* HfSnS<sub>4</sub>, ultrathin sheet: DFT (PBE) avg. NN distance r<sub>NN</sub> 2.562 Å, height difference Δz between the highest and lowest atoms 2.927 Å, a-axis length 3.659 Å, b-axis length 6.432 Å, average nearest-neighbor distance at the 6-coordinate Hf site 2.568 Å
* O3-LiNiO<sub>2</sub>, +3.6% biaxial strain in the (0001) plane: SCAN magnetic moment 0.25 μB per atom
* AgCuAl<sub>3</sub> in P3m1, trigonal, -1.6% biaxial strain in the (0001) plane: DFT (PBEsol) average volume per atom 15.7 A^3/atom
* CP<sub>2</sub> in Pa-3, cubic: PBE+D3(BJ) average volume per atom 11.6 A^3/atom